{"compound": "outward diffusion of O at the Si/Ti-terminated Ti5Si3(0001) surface", "system": "the most weakly bound atom of an adsorbed layer of 4.2 O atoms/nm² (2 per cell), with the others left on the surface, from its most stable site up to 2.15 Å deep to that on the surface", "method": "BEEF-vdW + harmonic transition-state theory on rescaled rev-vdW-DF2 geometries and vibrations", "remark": "not checked against measurements; the saddle leads to a state with another adatom moved", "log10 of the rate constant in s⁻¹ (200 °C)": -13.9, "log10 of the rate constant in s⁻¹ (300 °C)": -9.2, "log10 of the rate constant in s⁻¹ (400 °C)": -5.9}
{"compound": "inward diffusion of C at the Si/Ti-terminated TiSi(210) surface", "system": "axes b < c < a, 1.0 C atoms/nm², from its most stable site on the surface to that up to 2.15 Å deep", "method": "RPBE + harmonic transition-state theory on rescaled rev-vdW-DF2 geometries and vibrations", "remark": "not checked against measurements", "log10 of the rate constant in s⁻¹ (200 °C)": 7.1, "log10 of the rate constant in s⁻¹ (300 °C)": 8.1, "log10 of the rate constant in s⁻¹ (400 °C)": 8.8}
{"compound": "O out-diffusion at the N-terminated ε-TaN(10-11) surface", "system": "1.2 O atoms/nm², from its most stable site up to 2.15 Å deep to that on the surface", "method": "BEEF-vdW + harmonic transition-state theory on rescaled rev-vdW-DF2 geometries and vibrations", "remark": "not checked against measurements; metastable, as a structure with a displaced host atom lies lower", "log10 of the rate constant in s⁻¹ (200 °C)": 12.5, "log10 of the rate constant in s⁻¹ (300 °C)": 12.6, "log10 of the rate constant in s⁻¹ (400 °C)": 12.7}
{"compound": "amorphous Hf2Si2O5N2", "system": "reaction Si-O + HCl → Si-Cl + H-O of one molecule with one Si-O bond, at one 1.67 Å bond picked as typical, with the attacked Si bonded to 2 O and 2 N, and the leaving O to 2 Si at an angle of 129° to the bond", "method": "transition-state theory on r2SCAN+rVV10", "remark": "not checked against measurements; a learned potential made the glass; other bonds change too; the search is unsure in glasses with a metal; the highest of 2 saddles; rough, as the saddle's unstable mode wasn't resolved; no tunnelling or back reaction", "log10 of the rate constant in s⁻¹ (once the molecule is beside the bond, 400 °C)": 11.0, "log10 of the rate per bond in s⁻¹ (in equilibrium with the gas at 1 bar, 400 °C)": -8.3, "log10 of the rate constant in s⁻¹ (once the molecule is beside the bond, 900 °C)": 11.7, "log10 of the rate per bond in s⁻¹ (in equilibrium with the gas at 1 bar, 900 °C)": -2.6}